First-principles data

According to r²SCAN+rVV10, C12H11CuIN3O in P-1 has a heat of formation of -0.1 eV per atom.
According to r²SCAN, Heusler FeRu2Si has a heat of formation of -0.5 eV per atom.
At the r²SCAN level, PdIrGe2 in No. 11 shows a heat of formation of -0.4 eV per atom.
At the r²SCAN+rVV10 level, ordered Hg0.5Cd0.5Po in No. 160 shows a heat of formation of -0.2 eV per atom.
At the r²SCAN level, ZnCu2Sc in No. 194 shows a heat of formation of -0.3 eV per atom.
At the r²SCAN level, HfTi2Mo in P4/mmm shows a heat of formation of 0.0 eV per atom.
At the r²SCAN+U level, Re2CoCsO8 in No. 12 shows a heat of formation of -1.8 eV per atom.
At the r²SCAN level, Zr2CuZn6 in P-3m1 shows a heat of formation of -0.2 eV per atom.
According to r²SCAN, InAu4Mg3 in No. 123 has a heat of formation of -0.5 eV per atom.
According to r²SCAN+rVV10, La2BaGe2S8 in No. 9 has a heat of formation of -1.6 eV per atom.
According to r²SCAN+rVV10, BiHgAs in No. 160 has a heat of formation of 0.1 eV per atom.
At the r²SCAN+rVV10 level, NpY3Tl4S8 in No. 166 shows a heat of formation of -1.7 eV per atom.